DFT results

Crystal & System & Functional & Remark & H(298 K) − ΣH(free reactants, 298 K) [kJ mol⁻¹] \\
\hline
gas-phase adduct of SiHCl₃ with (CH₃)₂NNH₂ preceding protonolysis to SiHCl₂NHN(CH₃)₂ and HCl & multiplicity: singlet & PBE0-D3(BJ)//ωB97X-D3(BJ) & not checked against measurements & -27.2 \\
intermediate in the gas-phase ligand metathesis Ni(CH₂CHCH₂)₂ + Al(CH₃)₃ → Ni(CH₂CHCH₂)(CH₃) + Al(CH₂CHCH₂)(CH₃)₂ & singlet spin state, old bonds retained alongside the new & ωB97M-V//ωB97X-D3(BJ) & not checked against measurements & -32.2 \\
the reactant complex of the gas-phase protolysis GaF3 + HCOOH → Ga(HCOO)F2 + HF & singlet & PBE0-D3(BJ)//ωB97X-D3(BJ) & not checked against measurements & -144.7 \\
MoH(O)Cl₃···AlH₂Cl product complex formed by gas-phase ligand exchange between MoOCl₄ and AlH₃ & multiplicity: singlet & PBE0-D3(BJ)//ωB97X-D3(BJ) (ωB97X-V for some structures) & not checked against measurements & -208.2 \\
the product complex of the gas-phase protolysis ZrF4 + HI → ZrF3I + HF & singlet & PBE0-D3(BJ)//ωB97X-D3(BJ) & not checked against measurements & -1.4 \\
IrCl(CO)₃···SiH₂ reactant complex on the gas-phase insertion pathway to Ir(SiH₂Cl)(CO)₃ & multiplicity: singlet & PBE0-D3(BJ)//ωB97X-D3(BJ) & not checked against measurements & -172.3 \\
an intermediate of the gas-phase ligand exchange Ir(acac)(CO)2 + AlCl3 → IrCl(CO)2 + Al(acac)Cl2 & singlet, with both the old and the new bonds; acac: acetylacetonate & ωB97M-V//ωB97X-D3(BJ) & not checked against measurements & -135.2 \\
reactant complex of the gas-phase reaction Si(CH3)3(NHSi(CH3)3) + C6H5OH → Si(CH3)3(OC6H5) + Si(CH3)3(NH2) & singlet; second reactant: a molecular model of a phenolic hydroxyl; surface modeled: an oxidised carbon mask, or a resist & r²SCAN-D4//ωB97X-D3(BJ) & not checked against measurements & -33.1 \\
the reactant complex of the gas-phase oxidative addition MoCp(CO)(NO) + SiH2Cl2 → Mo(SiH2Cl)CpCl(CO)(NO) & singlet & PW6B95-D3(BJ)//ωB97X-D3(BJ) (ωB97X-V for some structures) & not checked against measurements & -172.2 \\
post-abstraction complex for NbI₅ + CH₃ → NbI₄ + CH₃I (gas phase) & doublet state & PBE0-D3(BJ)//ωB97X-D3(BJ) & not checked against measurements & -135.6 \\
Al(C₂H₅)F₂···Al(C₂H₅)₂F product complex formed by gas-phase ligand exchange between AlF₃ and Al(C₂H₅)₃ & multiplicity: singlet & ωB97M-V//ωB97X-D3(BJ) & not checked against measurements & -228.4 \\
entrance complex for the GaF₂ + HF abstraction channel of the gas-phase H + GaF₃ reaction & doublet state & ωB97M-V//ωB97X-D3(BJ) & not checked against measurements & -3.3 \\
intermediate of the gas-phase reaction Si(OCH3)3(CH2CH2CH3) + Si(NH2)4 → Si(NH2)(OCH3)2(CH2CH2CH3) + Si(NH2)3(OCH3) & singlet, with both the old and the new bonds; second reactant: a molecular model of an amino group; surface modeled: silicon nitride & ωB97M-V//ωB97X-D3(BJ) & not checked against measurements & 41.7 \\
reactant complex of the gas-phase oxidative addition Ir(acac) + HI → IrH(acac)I & singlet; acac: acetylacetonate & ωB97M-V//ωB97X-D3(BJ) & not checked against measurements & -116.4 \\
product complex of the gas-phase ligand exchange BCl3 + Al(N(CH3)2)3 → BCl2N(CH3)2 + Al(N(CH3)2)2Cl & multiplicity: singlet & PBE0-D3(BJ)//ωB97X-D3(BJ) & not checked against measurements & -304.8 \\
the reactant complex of the gas-phase oxygen transfer Ir(MeCp) + N2O → IrO(MeCp) + N2 & triplet & PW6B95-D3(BJ)//ωB97X-D3(BJ) & not checked against measurements; strong spin-orbit coupling is left out & -132.4 \\